Within PBE0@PBE, Zn2PI (R3m) is found to have a theoretical band gap of 2.49 eV.
AgNaTe (P4/nmm, No. 129) was studied in DFT-HSE06, where its theoretical band gap equals 1.26 eV.
Within DFT-HSE06, a sheet of LuTlPI (two layers, turned 180°, Tl over I) (remark: doubtful: the run may have ended in a false, metastable or unconverged electronic or spin state) is found to have a theoretical band gap of 2.55 eV.
A 2D form of FeI2 (two layers, parallel, I over I) was studied in DFT (LDA), where its theoretical band gap equals 0.00 eV.
Ge4S2TeSe (Pm) (3 + 3 superlattice) was studied in HSE06@PBE, where its theoretical band gap equals 1.12 eV.
Within DFT-PBE, AsIn3Sb2 (P3m1, No. 156) is found to have a theoretical band gap of 0.00 eV.
Within DFT-PBE, a 2D form of S2W (two layers, turned 180°, S over S) is found to have a theoretical band gap of 1.65 eV.
Within HSE06@PBE, Al3As2Ga3P2Sb2 (Pm, No. 6) (1 + 1 superlattice) is found to have a theoretical band gap of 1.30 eV.
Experimentally, CdAs2 (I4122) has a band gap of 1.0 eV (approximate value, crystalline). Within HSE03, CdAs2 (I4122) is found to have a theoretical band gap of 0.78 eV.
A 2D form of GaInSSe was studied in HSE06@PBE, where its theoretical band gap equals 2.68 eV.
Within DFT-PBE, ordered Si0.5Ge0.5C3 (P-4m2, No. 115) (2 + 2 superlattice) is found to have a theoretical band gap of 1.27 eV.
Within HSE06+D3(BJ), a sheet of BiSbSe3 (two layers, turned 180°, Se over Se) is found to have a theoretical band gap of 0.91 eV.
Within PBE+D3(BJ), a sheet of GaTe (two layers, turned 180°, Te over a hollow) is found to have a theoretical band gap of 0.87 eV.
In6As4SbP (P3m1) (1 + 1 superlattice) was studied in PBE0, where its theoretical band gap equals 0.51 eV.
As2Ca2OSr2 (Cmm2, No. 35) (2 + 2 superlattice) was studied in HSE06@PBE, where its theoretical band gap equals 2.06 eV.
Within TPSS, AlAs2P2Sb3 (Pm, No. 6) (2 + 2 superlattice) is found to have a theoretical band gap of 0.00 eV.